{"formula": "LaYCu2In6", "sg": "Amm2", "xc": "WC", "remark": "doubtful: it includes the strain energy of another functional's geometry", "energy of mixing from LaCuIn3 and YCuIn3 in the I4mm structure [meV/atom]": 3.964}